Simulation summary

Calculations on a neutral S vacancy (site 7 of 10) in TaMo4S10 (space group Cm) (30-atom cell) with GFN1-xTB (tight binding) yield a N(E) within ~0.4 eV of E_F of 0.369 states/eV per atom.
Calculations on the (10-10) surface of Sc2Au3In (space group P-3m1) (8.2 Å film) with DFT-PBEsol yield a work function φ of 4.0 eV.